Computed values

crystal  space group  system  method  remark  result
ordered Hf0.5Zr0.5O2  Pc  titanium-aluminum pair (Ti_Hf–Al_Hf), polar orthorhombic phase, Hf and Zr in alternate (001) planes, charge -2, spin 1/2, about C1 symmetry, nucleus: O with 1 Hf at 2.00 Å, 1 Zr at 2.10 Å and 1 Ti at 2.13 Å, 2.13 Å from the atom with the most spin  r2SCAN on HSE06 geometries  in a test radical the isotropic part was over 25% off the all-electron value  isotropic ¹⁷O hyperfine constant A_iso -2.14 MHz; ¹⁷O anisotropic HFCC A_aniso (A∥ = A_iso + 2A_aniso) -1.91 MHz
zinc-blende GaAs  F-43m  Ir on Ga's site, in its lowest form at each charge  hybrid DFT (HSE06)  the spin is unsure  (0/-1) charge transition level above the VBM at -1.5% hydrostatic volume change 0.842 eV; (0/-1) charge transition level above the VBM at +1.5% hydrostatic volume change 0.820 eV; E_v-referenced 0/-1 charge-state transition energy at -2% biaxial strain in the (001) plane, most favourable orientation 0.838 eV; E_v-referenced 0/-1 charge-state transition energy at +2% biaxial strain in the (001) plane, most favourable orientation 0.804 eV; CTL (0/-1) from the valence band edge at -1% strain, [110] uniaxial loading, most favourable orientation 0.806 eV; CTL (0/-1) from the valence band edge at +1% strain, [110] uniaxial loading, most favourable orientation 0.825 eV
[Ba(OH)2(H2O)6]⁰(aq)  -  square-antiprismatic geometry, singlet state  B3LYP-D4/C-PCM with 12 explicit outer waters  -  mean number of hydrogen bonds accepted from the solute by outer-shell water molecules 10.5; average number of hydrogen bonds accepted from outer-sphere water molecules 6
monoclinic zirconium dioxide  -  vacancy-tantalum pair (V_O–Ta_Zr), charge -3, on the O site with 3 Zr at 2.05 to 2.16 Å, atom: Zr with 6 O at 2.14 to 2.53 Å and 1 Ta at 2.77 Å, 1.9 Å from the defect  r2SCAN ΔSCF  such values missed their lab check, which had only other elements; less sure, as charge may have moved towards the hole  Zr 3d binding energy shift with respect to the pristine bulk -3.19 eV; final-state relaxation contribution to the Zr 3d BE shift from the perfect-lattice value -1.19 eV
B3 (zinc blende) AlN containing 12.5 at.% substitutional Ca (cation-site basis) and 4.17% compensating V_N (N-site basis)  -  σ = 0, single SQS configuration, Al42Ca6N46  DFT (LDA)  not checked against measurements  energy relative to the wurtzite phase 108.0 meV per formula unit
a-InGaZnO (In:Ga:Zn = 5:1:6)  -  O atom (bonded to 3 In and 1 Zn; 2.94 Å from the defect) at interstitial H (charge -1; as H on metal; nearest metals Zn at 1.7 Å, In at 1.9 Å, Zn at 2.2 Å, Zn at 3.3 Å and Zn at 3.3 Å)  HSE06 on r2SCAN geometries  such values missed their lab check; a learned potential made the glass; usually not the lowest form at this charge  C_Q (e²qQ/h) of ¹⁷O -1.89 MHz
rutile GeO2 (P42/mnm) containing 7.5×10²⁰ cm⁻³ substitutional Sb on Ge sites (2.08% site fraction)  -  neutral dopants arranged periodically, cell fixed to the undoped r2SCAN cell  DFT (r2SCAN)  the same calculation in HSE06 missed its lab check  relative shift in the optical (conductivity) effective mass caused by the spin–orbit interaction (undoped host, rigid-band model, matched electron concentration) 0.0 %
Ni2Si  Pnma  Ir migration by the interstitial mechanism, axes b < a < c  DFT (r2SCAN)  not checked against measurements; the whole cell distorts, so it may depend on the cell's size  energy barrier for migration parallel to [010] 1.88 eV; migration energy for three-dimensional diffusion 2.02 eV; formation energy of the highest transition state for Ir migration, referenced to bulk Ir 4.89 eV
gaseous NiCl2(NH3)  -  name: amminedichloronickel  G0W0@ωB97X-D3(BJ)//ωB97X-D3(BJ)  not checked against measurements  ionisation energy of occupied level 19, counted from the highest, degenerate levels grouped 14.8 eV; ionisation energy of occupied level 20, counted from the highest, degenerate levels grouped 15.6 eV; ionisation energy of occupied level 21, counted from the highest, degenerate levels grouped 18.9 eV; ionisation energy of occupied level 22, counted from the highest, degenerate levels grouped 23.8 eV; ionisation energy of occupied level 23, counted from the highest, degenerate levels grouped 24.1 eV; ionisation energy of occupied level 24, counted from the highest, degenerate levels grouped 30.0 eV
amorphous ternary oxide containing indium and zinc in a mole ratio of 1 to 2  -  O atom (neighbours Zn at 1.98 Å (which has 4 O), Zn at 2.04 Å (4 O), Zn at 2.06 Å (4 O), In at 2.17 Å (6 O)), defect-free quenched configuration #7  HSE06 ΔSCF on r2SCAN geometries  not checked against measurements; a learned potential made the glass  core-electron binding energy shift ΔCEBE of O 1s from the O mean in the defect-free film 0.17 eV
bond scission in SiH3SiH* to give SiH3* and SiH* on NiSi(010) with a mixed Ni–Si termination (axis convention b < a < c)  -  -  RPBE//rev-vdW-DF2  not checked against measurements; a pose with a barely broken bond is lower  reaction energy for separately adsorbed reactants and products -0.10 eV
Bi at the Mo(001)/TiN(001) coincidence interface  -  1 solute per 0.79 nm², 8:9 surface unit cell match, twist angle 45°, TiN strain -0.7% and -0.7%  DFT (r2SCAN)  not checked against measurements; an idealized interface, with no sites tried inside the TiN  energy change on moving the solute from a substitutional site in bulk Mo to the most stable segregation site -2.11 eV
a-InGaZnO (In:Ga:Zn = 10:1:1)  -  O atom (bonded to 3 In and 1 Zn; 2.88 Å from the defect) at an O vacancy with one H 2.7 Å away (charge -1; as H on metal; the missing O was bonded to 3 In; the metals nearest to the vacant site are Ga at 1.6 Å, In at 2.1 Å, In at 2.1 Å, In at 2.2 Å and In at 3.9 Å)  HSE06 on r2SCAN geometries  such values missed their lab check; a learned potential made the glass; it may ionize in a larger cell; metals trap two of the electrons, and in HSE06 such forms are almost never as stable as charge +1  C_Q (e²qQ/h) of ¹⁷O 2.89 MHz
amorphous ternary oxide containing gallium and zinc in a mole ratio of 1 to 5  -  O atom (bonded to 4 Zn at 1.94 to 2.10 Å), defect-free quenched configuration #7  LAK on r2SCAN geometries  such values missed their lab check; a learned potential made the glass  C_Q (e²qQ/h) of ¹⁷O 1.69 MHz
gas-phase abstraction reaction of O atoms with Ga(C2H5)3 to give Ga(C2H4)(C2H5)2 and OH  -  -  r2SCAN-D4//ωB97X-D3(BJ)  the same calculation in ωB97M-V missed its lab check on activation energies; the saddle lies below the separated products  transition-state enthalpy relative to the separated reactants at 298 K for the triplet pathway -162.0 kJ mol⁻¹
the reaction AlH(CH3)2* → AlH(CH3)* + CH3* on Al-terminated Al3Ta(110) precovered with 5.7 I per nm²  -  1.4 nm² cell  harmonic transition-state theory on rev-vdW-DF2  this method missed its lab check on clean surfaces' barriers; the layer rearranges into a higher form than its reference, and a lower one may exist; an adsorbed state may be short-lived; only an estimate, as no saddle converged; further bonds break past the saddle  log10 of the reverse rate coefficient in s⁻¹ per surface site at 300 °C, for unit coverages of the reacting species 11.5
surface reaction Si3H8(ads) → SiH3SiHSiH3(ads) + H(ads) on Co/Si-terminated CoSi(100) initially covered with CH2CHCH2 at 3.4 per nm²  -  1.17 nm² of surface per periodic cell  RPBE//rev-vdW-DF2  the layer rearranges into a higher form than its reference, and a lower one may exist; the clean surface's value is doubtful  ΔE_TS relative to the clean surface (gas-phase reference for both) 2.58 eV
a-SiO2 (free OH areal density 1.4 nm⁻²)  -  one impact of a neutral 50 eV Ar atom, incidence at 75° to the normal, projectile path 1.09 Å from O 0.7 Å under the surface top and 0.87 Å from Si 1.7 Å under the surface top, 0 K slab, when the force on the projectile is greatest  r2SCAN molecular dynamics  one trajectory, not a mean; a learned potential made the glass  force felt by the impacting particle 50.1 eV/Å; distance r from the incident particle to the nearest Si atom 1.50 Å; projectile depth below the topmost host atom (negative if above) 0.42 Å
CH2CCH(a) → CHCCH(a) + H(a) on HfN(100)-Hf/N  -  -  RPBE//rev-vdW-DF2  not checked against measurements  reaction energy for separately adsorbed reactants and products 0.13 eV
RuAl  Pm-3m  free-standing 4.01 nm thick (110) film, 19 atomic layers, 300 K, current along [001]  PBEsol on rescaled r2SCAN geometries  not checked against measurements; a slightly lower magnetic state may exist  ballistic Landauer conductance per width 63.3 G₀/nm; area-specific ballistic conductance G_bal/A 1.23 ×10¹⁵ S/m²; ballistic conductance per unit area normalised by its bulk value 0.958; relative conductivity σ/σ_bulk (constant-τ approximation, same τ for both) 0.824
O vacancy with added F near the interface of amorphous Al2O3 on SnO(001)  -  depth in a-Al2O3 = 1.1 Å, relative to interface 1  r2SCAN+rVV10  one site in one model; shallow levels aren't counted  equilibrium defect charge state across the full band gap of SnO 1 e
HBr adsorbed on TiN(111) terminated by a complete F layer on the sites of the next N layer  -  associative (non-dissociative) adsorption at 1.08 nm⁻²  vdW-DF2  not checked against measurements; an idealized termination  adsorption energy (negative if bound) -0.16 eV
silicon  -  fluorine-germanium pair (F_i–Ge_Si), M_tot = 1 μ_B at q = 0, M_tot = 0 μ_B at q = -1, metastable state at q = -1  hybrid DFT (HSE06)  one charge is never the lowest (negative U); it has rearranged away from the named sites; the pair isn't bound at some charges; one charge would lose its carrier to a band; such energies were too low in their lab check  vertical electron photoionization energy of the defect in charge state -1 0.14 eV; vertical emission energy for radiative hole capture at charge state -1 1.00 eV
amorphous Al2O3 sandwiched between Mo(110) electrodes with 6.2 additional O atoms/nm²  -  Mo atom (bonded to 1 C at 2.18 Å, 1 O at 2.47 Å and 6 Mo at 2.54 to 3.19 Å; bonded to the added C; in the electrode's outer plane) at interstitial C (in the electrode's outer plane) in a stack  PBEsol ΔSCF on r2SCAN geometries  atoms' shifts narrowly missed their lab check; one small model of the interface; the stack has a lower, rebuilt form; includes a wider rearrangement of the stack  Mo 3d5/2 BE (vs. E_F, calibrated to one measured line) 228.08 eV; Mo 3d core-level shift (CLS) referenced to the mean binding energy within the electrode in the absence of the defect -0.04 eV; initial-state component of the Mo 3d binding-energy shift, referenced to the average peak position inside the electrode in the defect-free structure 0.08 eV; Mo 3d CLS, final-state part (ref. electrode interior mean, no defect) -0.12 eV
zinc-blende boron nitride  -  chromium substituting for boron, total spin moment of 2 μB in the +1 charge state and 3 μB in the 0 charge state  hybrid DFT (HSE06)  the carrier changes its orbital on the way; such barriers missed their lab check, and real ones can be far lower  Marcus activation energy for electron capture by the defect in charge state +1 2.17 eV; hole capture barrier E_b (classical, CCD, initial charge state q = 0) 2.08 eV; Marcus activation energy for hole capture by the defect in charge state 0 1.76 eV
sinoite (disilicon dinitride oxide)  -  cobalt substituting for silicon, charge -2, spin 3/2, about C1 symmetry, nucleus: Si with 1 O at 1.64 Å and 3 N at 1.64 to 1.74 Å, 2.98 Å from the atom with the most spin  DD-PBE0 on HSE06 geometries  -  Voronoi atomic spin population ρ 0.006 electrons
rhombohedral indium gallium zinc oxide  R3m  lead substituting for indium, ordered approximant, 1e20 defects/cc, each with charge +1, excl. free-carrier scattering, directional avg.  r2SCAN + T-matrix and Boltzmann transport  this method missed its lab check on dopants that give free carriers; the defect's scattering is probably a little low; the real, disordered material conducts heat much less well  κ_ph at room temperature for a 20 nm phonon-boundary scattering length 5.32 W/m·K; κ_ph at room temperature for a 100 nm phonon-boundary scattering length 9.14 W/m·K; κ_ph at room temperature for a 1000 nm phonon-boundary scattering length 15.0 W/m·K
HfO2  Pca21  Ti on Hf's site, charge +1, spin 1/2, about C1 symmetry, nucleus: Hf with 7 O at 2.09 to 2.23 Å, 2.13 Å from the atom with the most spin  hybrid DFT (HSE06)  a lower, rearranged state exists; the electron may be partly the host's own  Voronoi atomic spin population ρ -0.008 electrons; local p-channel spin population (PAW-sphere projection) -0.001 electrons; d-orbital spin population in the atom's PAW sphere -0.007 electrons
bare Ag(111)  -  ordered monolayer of the sulfonic acid C4H10O3S (R-SO3H → RSO3* + ½ H2, R = butyl), 4.63 molecules per nm², 1 per cell  optB88-vdW on rev-vdW-DF2 geometries  not checked against measurements; noisy by about 0.05 eV  bare-surface work function Φ_0 4.78 eV
amorphous In-Ga-Zn oxide (In:Ga:Zn = 1:2:1)  -  Ga atom (bonded to 4 O; 2.52 Å from the defect) at interstitial H (charge -1; as a hydroxyl; nearest metals Zn at 2.5 Å, Ga at 2.5 Å, Ga at 2.6 Å, Zn at 2.9 Å and Ga at 3.1 Å)  HSE06 on r2SCAN geometries  such values missed their lab check; a learned potential made the glass; it may ionize in a larger cell; metals trap two of the electrons, and in HSE06 such forms are almost never as stable as charge +1; includes a lasting rearrangement of the glass  ⁷¹Ga NMR quadrupolar coupling parameter C_Q 9.4 MHz
bixbyite indium(III) oxide  -  calcium substituting for indium, In site with C2 symmetry, charge state +1, free-carrier scattering neglected, defect concentration 1 × 10²⁰ cm⁻³  HSE06 (partly with r2SCAN force constants) + T-matrix and Boltzmann transport  the same calculation in r2SCAN missed its lab check on dopants that give free carriers  average mass-only phonon-defect scattering rate at 0.5 THz 0.0061 ns⁻¹; average mass-only phonon-defect scattering rate at 1 THz 0.092 ns⁻¹; average mass-only phonon-defect scattering rate at 1.5 THz 0.45 ns⁻¹; average mass-only phonon-defect scattering rate at 2 THz 1.4 ns⁻¹; average mass-only phonon-defect scattering rate at 3 THz 7.2 ns⁻¹; average mass-only phonon-defect scattering rate at 4 THz 28 ns⁻¹
MeOH adsorbed on bare Nb(110)  -  coverage 0.81 per nm², intact  vdW-DF2  at best metastable, as a reacted form is lower in r2SCAN+rVV10  shortest O-Nb bond length between adsorbate and surface 2.53 Å